BaPI (Cc, monoclinic), +1.2% (100) biaxial strain
functional: PBE
remark: doubtful: the gap is so narrow that the bands may be crossed or inverted
calculated VBM–CBM gap: 0.14 eV

SrAg₂As₂ (I4/mmm, tetragonal)
functional: PBEsol
DOS within ~0.2 eV of EF: 0.379 states/eV per atom

V₂H (C222, orthorhombic), -0.8% (100) biaxial strain
functional: r²SCAN
length of lattice vector a: 3.100 angstrom
b: 4.317 angstrom
lattice parameter c: 4.322 angstrom
calculated density: 5.909 g/cc
average nearest-neighbor distance ⟨dNN⟩: 1.769 angstrom
shortest V–neighbor distance in the first coordination shell: 1.769 angstrom

Zr₂AlN MAX phase, +2% biaxial (0001) strain at constant perpendicular cell length
functional: PET-MAD-S 1.6 (machine-learned potential)
strain energy: 12.93 meV atom⁻¹
half-trace of the in-plane stress tensor (compression negative): 5.998 GPa

HT-clinoenstatite MgSiO₃, +1.5% (001) biaxial strain
functional: PBEsol
me*: 0.42 m0

klockmannite CuSe (P63/mmc), +1.2% biaxial strain in the (0001) plane
functional: LDA
lattice strain perpendicular to the (0001) planes: -0.514 %

Cu₂NbN₂Br (P-6m2, hexagonal), +4.5% (10-10) biaxial strain
functional: PET-MAD-S 1.6 (machine-learned potential)
strain energy: 37.02 meV atom⁻¹
half-trace of the in-plane stress tensor (compression negative): 9.667 GPa

TiTa₂NbC₄ (P2/m, monoclinic), ε_[010] = +1.6%, uniaxial
functional: PBE
atomic volume: 11.1 Å^3/atom